DFT results

Formula	Space group	Case	Method	Remark	Result
bare Rh(111)	-	band of the Rh-C stretch of CH3 bonded to Al and Rh (one mode per cell) at the reacting site after the step AlMe3 → AlMe2* + Me*, 1.0 nm² cell	rev-vdW-DF2	such values missed their lab check in r2SCAN+rVV10; the product may have lower forms	harmonic wavenumber 416 1/cm
cleavage of Hf–O in Hf(OH)3–OZr(OH)3 by OH⁻ (aq.), doped or mixed HfO2 cluster model	-	hydrolysis reaction, 3 additional explicit waters, etchant concentration 1 mol/L	ωB97M-V/SMD//B3LYP-D4	this method missed its lab check; includes the metal's uptake of water; the metal may hold too few waters; forms with a further bridge, which can be much lower, were left out	Gibbs energy change ΔG for forming the prereaction complex from the separated reactants at 25 °C -137.3 kJ mol⁻¹; activation free energy ΔG‡ for breaking the Hf-O bond at 25 °C (referenced to infinitely separated reactants) -74.9 kJ mol⁻¹
InAlP2:C (P-4m2, 12.5% of Al sites, [C] = 1.4×10²¹ cm⁻³)	-	ordered alloy, periodic neutral dopants, undoped r2SCAN lattice, site symmetry m, no SOC	TASK on r2SCAN geometries	not checked against measurements; another form is close in energy, and other methods may prefer it; the valence band edge is ill-defined	theoretical mean position of the third-lowest in-gap impurity band in the majority-spin channel above Ev 2.66 eV; theoretical bottom of the third-lowest majority-spin impurity band in the gap (above the valence band edge) 2.19 eV; theoretical top of the third-lowest majority-spin impurity band in the gap (above the valence band edge) 2.93 eV; f_occ of the third-lowest majority-spin impurity band in the gap 0.0 %; share on C of the third-lowest majority-spin impurity band in the gap 6.0 %; share on C's neighbors of the third-lowest majority-spin impurity band in the gap 21 %
bare Ge(100) in the p(2×2) buckled-dimer reconstruction	-	N atom (bonded to 2 C and Zr; one of 2 alike) of intact adsorbed Zr(NMe2)4, surface coverage 0.78 nm⁻²	HSE06 ΔSCF on r2SCAN+rVV10 geometries	not checked against measurements	binding-energy shift of the N 1s photoelectron peak relative to the N site bonded to 2 C and Zr in the gas-phase TDMAZ precursor 0.06 eV
indium gallium oxide (amorphous, 1 In per 5 Ga)	-	Ga atom (bonded to 4 O; 3.46 Å from the defect) at interstitial H (charge +1; as a hydroxyl; nearest metals Ga at 2.4 Å, Ga at 2.5 Å, Ga at 2.6 Å, Ga at 3.0 Å and Ga at 3.4 Å)	r2SCAN meta-GGA	such values missed their lab check; a learned potential made the glass	C_Q(⁷¹Ga) 14.9 MHz; asymmetry parameter of the nuclear quadrupole interaction 0.80
amorphous InGaZnO_x (In/Ga/Zn molar ratio 10/1/1)	-	6 Zn atoms, melt-quench model no. 6, without defects	r2SCAN meta-GGA	not checked against measurements; a learned potential made the glass	initial-state Zn 1s XPS shift (std. dev. over atoms) 0.26 eV; lowest Zn 1s binding energy relative to the mean over Zn atoms (initial state) -0.51 eV; max. initial-state Zn 1s BE shift (vs. the mean of these Zn atoms) 0.40 eV
β-Si3N4(0001) (6.0 NH2/nm², 6.0 NH/nm²)	-	V atom (in C6H14O3V; bonded to 3 O, and to N of the surface) of the adsorbed product of the step N-H* + VO(OiPr)3 → N-VO(OiPr)2* + iPrOH, surface coverage 0.67 nm⁻²	PBEsol ΔSCF on r2SCAN+rVV10 geometries	not checked against measurements; the product may have lower forms; less sure, as electrons probably drifted into a level that the hole pulls down; less sure for a transition metal in a compound	core-level V 2p3/2 binding-energy shift (relative to V bonded to 4 O in gaseous VO(OiPr)3) -1.95 eV
the reaction Ir(CH2CHCH2)(CH2CHCH)* → Ir(CH2CHCH2)* + CH2CHCH* on Al/Ir-terminated IrAl(110) precovered with 5.9 AlCl per nm²	-	1.02 nm² cell	r2SCAN+rVV10//rev-vdW-DF2	this method puts whole depositions too far uphill; the layer rearranges into a higher form than its reference, and a lower one may exist; an adsorbed state may be short-lived	ΔE of reaction with adsorbates at infinite separation -2.38 eV
aqueous CH3C(O)OOH oxidation of Si-C in Si(OH)2F-CH3, a cluster model for low-k organosilicate glass	-	3 extra explicit H2O, [etchant] = 1 M, multistep oxidation pathway	LC-ωPBE-D3(BJ)/SMD//B3LYP-D4	this method missed its lab check; B3LYP-D4 and ωB97M-V disagree, so the saddle may be misplaced	effective activation Gibbs energy at 25 °C (maximum rise above the lowest preceding minimum, reactants included) 175.4 kJ mol⁻¹; log10 of the Eyring rate constant per bond (s⁻¹) at 25 °C and 1 M etchant -17.9
gallium zinc oxide (amorphous, 1 Ga per 5 Zn)	-	Zn atom (with a share of the trapped electrons; neighbours O at 1.94, 2.01 and 2.22 Å; nearest metal Zn at 2.32 Å; 2.02 Å from the defect) at an O vacancy holding one H (charge -1; as H on metal; the missing O was bonded to 5 Zn; nearest metals Zn at 2.0 Å, Zn at 2.0 Å, Zn at 2.2 Å, Zn at 2.4 Å and Zn at 2.5 Å)	HSE06 ΔSCF on r2SCAN geometries	not checked against measurements; a learned potential made the glass; it may ionize in a larger cell; metals trap two of the electrons, and in HSE06 such forms are almost never as stable as charge +1; without the cell's charged background, about 0.2 eV higher per unit of positive charge	Zn 2p binding energy relative to the average for zinc in the defect-free film -0.71 eV
amorphous InGaZnO_x (In/Ga/Zn molar ratio 1/3/6)	-	O atom (bonded to 4 Zn; 3.17 Å from the defect) at interstitial H (charge -1; as a hydroxyl; nearest metals Zn at 2.2 Å, Zn at 2.4 Å, Ga at 2.4 Å, Zn at 2.7 Å and Zn at 2.8 Å)	r2SCAN meta-GGA	not checked against measurements; a learned potential made the glass; metals trap two of the electrons, and in HSE06 such forms are almost never as stable as charge +1; includes a lasting rearrangement of the glass; without the cell's charged background, about 0.2 eV higher per unit of positive charge; with the core hole its sign may differ	ΔEB(O 1s, initial state) with respect to the pristine-film O average -0.06 eV; initial-state O 1s core-level binding energy shift relative to the same atom in the defect-free structure -0.12 eV
reactant complex of the gas-phase ligand exchange Ir(cod)Cp + AlH3 → IrH(cod) + AlH2Cp	-	singlet; cod: 1,5-cyclooctadiene	ωB97X-D3(BJ)	-	Al–C distance (bond formed in the reaction) 2.85 Å; Mayer bond order (MBO) of the Al–C bond created during the reaction 0.09
silicon nitride Si-N scission by HF2⁻ with NH4⁺ (aqueous, cluster model Si(OH)F2-NHSiH3)	-	associative route in 1 M pre-associated etchant with 3 extra explicit solvent waters	PBE0-D3(BJ)/SMD//B3LYP-D4	this method missed its lab check	Gibbs energy ΔG at 25 °C of the third intermediate (an adduct) referenced to infinitely separated reactants -9.0 kJ mol⁻¹; TS4 free energy referenced to the infinitely separated reactants (Si–N bond rupture and H transfer, 25 °C) 8.5 kJ mol⁻¹; Gibbs free energy of the product complex relative to the separated reactants at 25 °C -40.0 kJ mol⁻¹
amorphous In-Zn oxide (In:Zn = 2:1)	-	H atom (neighbours Zn at 1.67 Å (which has 3 O), In at 2.07 Å (5 O); nearest O at 2.67 and 2.75 Å) at interstitial H (charge -1; as H on metal; nearest metals Zn at 1.7 Å, In at 2.1 Å, In at 3.0 Å, Zn at 3.3 Å and In at 3.9 Å)	r2SCAN meta-GGA	such values missed their lab check, which had only other elements; a learned potential made the glass; usually not the lowest form at this charge	²H quadrupole coupling constant C_Q 0.040 MHz; asymmetry parameter of the nuclear quadrupole interaction 0.76
β-Ga2O3	C2/m	Hg on Ga's site, charge 0, spin 1/2, on the Ga site with 6 O at a mean 2.00 Å, about C1 symmetry, nucleus: Ga with 4 O at 1.83 to 1.85 Å, 3.32 Å from the atom with the most spin	PBEsol on HSE06 geometries	the isotropic part lacks core polarization	Fermi contact term for ⁶⁹Ga -19.8 MHz; Ga-69 dipolar hyperfine constant A_dip (A∥ = A_iso + 2A_dip) 1.63 MHz
Co(CO)3(NO)* → Co(CO)2(NO)* + CO* on Si-terminated CoSi2(111) with 2.7 N(CH3)2 nm⁻² preadsorbed	-	1.12 nm² surface supercell	r2SCAN+rVV10//rev-vdW-DF2	the same calculation in rev-vdW-DF2 missed its lab check on clean surfaces' barriers; DFT didn't follow the whole path; the clean surface's value is doubtful; it binds differently on the clean surface	transition-state energy relative to that on the clean surface, both referenced to the gas phase -0.42 eV